Simulation summary

With transition-state theory on rev-vdW-DF2//r²SCAN+rVV10, we obtain for the etch step (*Si)SiF3 + Br(g) → *Si• + SiBrF3(g) (Br• breaking the last Si-Si back bond; once the site has reacted with 2 F2) on F-terminated Si(110) with one F per top-layer Si atom (cell area 1.25 nm²) (remark: r2SCAN+rVV10 missed its lab check on barriers; a lower path may exist; semilocal DFT tends to lower or remove radicals' barriers) a log10 of the surface reaction rate constant in s⁻¹ at 25 °C, from the adsorbed state of 7.6 and a log10 of the surface reaction rate constant in s⁻¹ at 250 °C, from the adsorbed state of 9.6.

Calculations on an N dangling bond (backed by two Si) near the interface of Si3N4 on GaN(1-100) (3.4 Å into the amorphous Si3N4 from interface 2, total charge 0, reaction: N• + H2 → N-H + H) with r2SCAN meta-GGA (remark: one path at one site in one model; not checked against measurements) yield a reaction energy referenced to isolated reactants, with the products fully separated of -0.11 eV.

Calculations on the reaction CH2C(C)CH* → CH2CC* + CH* on Al-terminated RuAl(100) precovered with 1.9 tmm per nm² (1.07 nm² cell, tmm: trimethylenemethane) with RPBE//rev-vdW-DF2 (remark: not checked against measurements) yield a ΔE_r (each adsorbed species calculated separately) of 0.28 eV.

Calculations on an interstitial H atom close to the interface between SiO2 and 4H-SiC(1-100) (5.6 Å into the 4H-SiC from interface 2, bonded to 1 C at charge +1, bonded to 4 Si at charge -1) with HSE06 hybrid DFT (remark: one site in one model; a metastable level; this method missed its lab check; includes rebonding) yield an E_vert(0 → -1) − E_V in 4H-SiC of 2.01 eV, a structural relaxation energy after vertical charging, q = 0 to q = -1 of 0.85 eV, an E_vert(-1 → 0) − E_V in 4H-SiC of 0.53 eV, a structural relaxation energy after vertical charging, q = -1 to q = 0 of 0.63 eV and a configuration coordinate displacement ΔQ for the 0/-1 transition of 3.5 amu^½ Å.

With PBEsol on r²SCAN geometries, we obtain for one impact of a neutral 50 eV Ar atom on rearranged form of amorphous Si3N4 with F and NH (incident at 75° from the normal, on a line that passes 0.80 Å from H 0.7 Å above the top and 1.53 Å from N at the top, slab at 0 K, at the moment of the greatest force on the projectile) (remark: not checked against measurements; one trajectory, not a mean; a learned potential made the glass) a P.E. w.r.t. the resting slab and a non-interacting projectile of 12.34 eV.

With rev-vdW-DF2 on r²SCAN+rVV10 geometries, we obtain for the reaction Si-H + HBr → Si-Br + H2 of one molecule with one Si-H bond in amorphous SiC:H dielectric whose H atomic fraction is 42% (represented by Si40C44H60) (scissile bond 1.5 Å, one site picked for a low-lying TS, Si reaction center bound to 1 H and 3 C, departing H bound to 1 Si) (remark: the same calculation in r2SCAN+rVV10 missed its lab check on reaction energies; the glass is a bond-switching model) a reaction energy ΔE (from the isolated molecule and bare glass, byproduct released as gas, negative if favorable) of -0.57 eV.

Calculations on the (V_As–H_i) defect complex in cubic gallium(III) arsenide (charge +2, C3v symmetry, local vibrational mode: the 2nd highest of 2, a bend or wag of H across its bond to Ga, 2-fold degenerate) with RPBE at r²SCAN's lattice yield a harmonic vibrational frequency (64-site supercell, single k-point) of 456 cm-1.

With rev-vdW-DF2//r²SCAN+rVV10, we obtain for the reaction O-H* + O-Ta(OEt)4* → (O)2Ta(OEt)3* + EtOH (later ligand exchange; following O-H* + Ta(OEt)5 → O-Ta(OEt)4* + EtOH; the grafted Ta is bonded to one O and one OH of the surface) on amorphous SiO2 surface with 4.1 OH groups per square nanometer (simulation cell of area 1.45 nm²) (remark: r2SCAN+rVV10 missed its lab check on barriers; one patch of a glass that a learned potential made) an activation energy E_a of 0.34 eV, a ΔE‡_rev (adsorbed products → TS) of 0.50 eV and an overall energy barrier including desorption (largest rise from any state to a subsequent one) of 0.88 eV.

With r²SCAN+rVV10, we obtain for a C atom (in CO; bonded to O, and to 3 Pd of the surface) of reacted Mo(CO)6 (split into C5MoO5 (on Pd) and CO (on Pd)) on Pd(111) (clean surface) (surface concentration Γ = 0.95 nm⁻²) (remark: other products may be lower) a d(C–O) of 1.17 Å, a shortest C–Pd bond length to the surface of 2.01 Å, a longest C–Pd bond length to the surface of 2.19 Å and a height along the surface normal, measured from the adsorbate-free slab's topmost heavy atom of 1.4 Å.

With LAK on r²SCAN geometries, we obtain for an O atom (bonded to 3 In; to 4 In without the defect; 2.84 Å from the defect) at an O vacancy with one H 3.8 Å away (charge -1; as H on metal; the missing O was bonded to 3 In; the metals nearest to the vacant site are In at 1.8 Å, In at 1.9 Å, In at 2.2 Å, In at 3.5 Å and In at 3.5 Å) in non-crystalline In2O3 (remark: such values missed their lab check; a learned potential made the glass; it may ionize in a larger cell; metals trap two of the electrons, and in HSE06 such forms are almost never as stable as charge +1) an oxygen-17 quadrupolar coupling C_Q of 4.59 MHz.

With RPBE, we obtain for Ru substituting for Si at the coincidence interface of C54 TiSi2(001) with bcc Ta(110) (1 solute atom per 1.18 nm², 6:15 surface cell match, 10.7° rotation, Ta strained by 1.6% and 0.2%, a < b < c setting) (remark: the same calculation in r2SCAN missed its lab check; an idealized interface, with no sites tried inside the Ta; the conductor would break within itself first) a Rice-Wang embrittlement energy per solute atom, signed negative for embrittlers and positive for cohesion enhancers, solute ending up on the Ta fracture surface of 0.92 eV.

With r²SCAN with semicore states, we obtain for an O atom (bonded to 4 In at 2.12 to 2.26 Å) in amorphous 4:1:1 indium-gallium-zinc oxide (quenched structure 5, no defects) (remark: such values missed their lab check; a learned potential made the glass) an oxygen-17 quadrupolar coupling C_Q of 2.33 MHz.

Calculations on S on O's site next to W on Hf's site in monoclinic HfO2 (space group P21/c) (charge +2, on the O site with 3 Hf at 2.04 to 2.14 Å, atom: W with 6 O at 1.87 to 2.17 Å and 1 S at 2.28 Å, part of the defect) with r²SCAN ΔSCF (remark: such values missed their lab check, which had only other elements) yield a W 4f binding energy minus that of tungsten substituting for hafnium in charge state +2 of -0.57 eV, an initial-state contribution to the W 4f core-level shift relative to substitutional W on the Hf site in charge state +2 of -0.40 eV and a W 4f XPS shift due to final-state effects (referenced to tungsten substituting for hafnium in the +2 charge state) of -0.17 eV.

With CCSD(T) with measured sublimation enthalpies, we obtain for PtF6(g) + 3/2 CH3OH(g) → Pt(s) + 3/2 CO(g) + 6 HF(g) a ΔH_r at 298 K of -10.12 eV.

With r²SCAN+rVV10, we obtain for a C atom (in C2H5; bonded to 2 H and C, and to Zr of the surface; C-C 1.53 Å, C-surface Zr 2.39 Å) of the adsorbed product of the step ZnEt* → Zn* + Et* (earlier: ZnEt2 dissociates at its bond to Et) on bare monoclinic-phase ZrO2 (-111) substrate (surface concentration Γ = 0.75 nm⁻²) (remark: the product may have lower forms) a smallest bond length d(C–H) of 1.10 Å, a longest C–H bond of 1.11 Å and a height along the surface normal, measured from the adsorbate-free slab's topmost heavy atom of 0.8 Å.

With r2SCAN meta-GGA, we obtain for the (Sc_Al–N_i) defect complex in wurtzite aluminium nitride (space group P6_3mc) (charge +2, C1 but nearly Cs symmetry, atom: the defect's N, with 1 N, 1 Al and 1 Sc as neighbours) an ω_E (stiffest axis, all other atoms clamped) of 1337 cm-1, an Einstein-oscillator wavenumber ν̃_E for one atom vibrating along its second-stiffest axis in an otherwise rigid lattice of 391 cm-1 and a lowest vibrational wavenumber from the single-atom partial Hessian (all other atoms frozen) of 228 cm-1.